At the DFT-PBE level, a neutral vacancy on the Si sublattice (V_Si) (site 7 of 7) in monoclinic ordered Sn0.1Ge0.2Si0.7 (Cm, monoclinic) (30-atom supercell, referenced to the pure elements) shows a defect formation enthalpy ΔHf of 2.45 eV. According to DFT-PBE, a (100)-oriented monoclinic ordered PbSe0.8Te0.2 surface (C2/m, monoclinic) (6.3 Å thick film) has an electron affinity of 3.97 eV.